First-principles data

According to HSE06+D3, tetragonal magnesium tin oxide (MgSnO2) in I4mm (remark: without LO-TO splitting) has a highest Γ-point phonon frequency of 592 cm⁻¹.